DFT results

At the LDA level, a neutral N monovacancy (site 3 of 5) in WNb6C2N5 (P1, No. 1) (28-atom host supercell) shows a density of states within about 0.4 eV of the Fermi level of 0.304 states/eV per atom.